Crystal, Case, Theory, Remark, log10 of the forward rate constant from the adsorbed state (s⁻¹) at 250 °C
a-SiO2 slab with 4.1 surface OH per nm², "reaction [C4H12NSi]* + Mo(CO)6 → [C4H12NSi]Mo(CO)5* + CO at a full inhibitor layer of bis(dimethylamino)dimethylsilane (bound by SiMe2(NMe2)2 + H* → SiC4H12N* + C2H7N; 2.1 per nm²), less one molecule per cell,, surface cell area 1.45 nm², p = 10 Pa", transition-state theory on ωB97M-V//r2SCAN+rVV10, not checked against measurements; an unconfirmed saddle; one patch of a glass that a learned potential made; the reference layer relaxed to a lower form; the slab has a lower form; with estimated vibrations, -3.6